DFT results

- HfZnBa<sub>2</sub>GeO<sub>3</sub> (#129): GGA-PBEsol compression modulus 96 GPa
- Cs2TiW3O12 (R3m): r²SCAN total magnetic moment per atom 0.00 μB/atom
- VCuAgRbS<sub>4</sub> (#40), neutral Ag vacancy defect (Va<sub>Ag</sub>): r²SCAN net magnetic moment of the vacancy supercell relative to the pristine supercell 0.00 μB
- magnesium aluminate (#160): HSE calculated E<sub>g</sub> 5.27 eV
- AlMo<sub>2</sub>B<sub>2</sub> (#119): r²SCAN compression modulus 256 GPa
- (1 0 0)-oriented Ru<sub>5</sub>Ti<sub>3</sub>B<sub>2</sub> surface (#127): r²SCAN surface formation energy 2.59 J/m2
- AlAuHf (#216): r²SCAN ΔH<sub>f</sub> -0.60 eV atom⁻¹
- ZnNdSbO (#129): HSE (remark: 4f levels left out) calculated E<sub>g</sub> 0.82 eV
- Hg<sub>2</sub>Mg<sub>10</sub>B<sub>18</sub>O<sub>39</sub> (#8): r2SCAN+U, scaled to measurement Mn²⁺ luminescence energy from r2SCAN+U 2.34 eV
- Pt<sub>2</sub>Ti<sub>3</sub>C<sub>2</sub> (#10): r²SCAN density 10.50 g/cc, E<sub>compound</sub> − E<sub>competing</sub> phases 140 meV atom⁻¹, cohesive energy 6.65 eV atom⁻¹, DOS at the Fermi level 0.40 per eV per atom
- wadeite-type HfK<sub>2</sub>Si<sub>3</sub>O<sub>9</sub>: HSE cell volume per atom 14.2 Å³ per atom
- InGaAs2 (Pmn21): r2SCAN+rVV10 calculated E<sub>g</sub> 0.35 eV; vs experiment: Ga0.5In0.5As (alloy, F-43m): band gap 0.81 eV
- HfSi<sub>2</sub>N<sub>4</sub> (#62): r²SCAN density 7.91 g/cc, cohesive energy 6.19 eV atom⁻¹
- Cu2 Si2 Sm1(103) surface (I4/mmm, no. 139): r²SCAN surface formation energy 1.39 J/m2
- Pd<sub>9</sub>Ni<sub>3</sub>Ti<sub>4</sub> (#187): the RPA on formation and cohesion (on r2SCAN's orbitals) (remark: from hcp Ti) ΔE<sub>f</sub>^RPA -0.61 eV atom⁻¹
- Hg<sub>10</sub>GdLiSe<sub>4</sub>S<sub>8</sub> (#1): r2SCAN+rVV10 compression modulus 50 GPa
- chalcopyrite cadmium silicon arsenide: DD-r2SCANH with spin-orbit coupling difference between the lowest direct and fundamental band gaps (E<sub>dir</sub> − E<sub>g</sub>) in DD-r2SCANH 0.00 eV
- Nb3Cu4Ag2 (I4/mmm): r²SCAN density 9.18 g/cc, E<sub>compound</sub> − E<sub>competing</sub> phases 81 meV atom⁻¹, cohesive energy 4.43 eV atom⁻¹, DOS at the Fermi level 0.44 per eV per atom
- (0 0 1)-oriented strontium fluoroberyllate surface (#88): r²SCAN surface formation energy 0.52 J/m2
- NaYMnWO6 (P21): HSE total magnetic moment per atom 0.00 μB/atom
- UYO<sub>4</sub> (#141): HSE calculated smallest direct gap 2.71 eV
- Mo<sub>8</sub>Hg<sub>3</sub>Se<sub>16</sub> (#164): r2SCAN+rVV10 compression modulus 42 GPa
- vanadium(II) fluoride (#164): r2SCAN+U+rVV10 compression modulus 48 GPa
- Sr3Mg2RuO3 (P4/nmm): r2SCAN+rVV10 surface energy of the most stable facet and termination 0.73 J/m2